| formula | symmetry | system | functional | work function [eV] |
|---|---|---|---|---|
| intermetallic CaAuSn (0 0 1) surface | Imm2 | outermost layer Ca, subsurface 2 Sn | r²SCAN | 3.09 |